DFT results

When the LiMg3IrPtGa2 (0001) surface (P-3m1, #164) is calculated with RPBE (remark: on (0001), next to Pt), the barrier to splitting gaseous H2 in RPBE is 0.82 eV, the transition-state energy for splitting H2 in RPBE is 0.82 eV and the energy of H2's fragments side by side in RPBE is 0.28 eV.

We ran r2SCAN+rVV10 on the La3IrC4 (100) surface (C2/m, #12) and found that its surface energy is 1.3 J/m².